| Crystal | Space group | Theory | N_5d(E_F) of Lu in states/(eV·Lu atom) | N_4f(E_F) of Lu in states/(eV·Lu atom) | N_5d(E_F) of Pt in states/(eV·Pt atom) |
|---|---|---|---|---|---|
| Lu3Pt | Pnma, no. 62 | r2SCAN meta-GGA | 0.96 | 0.003 | 0.16 |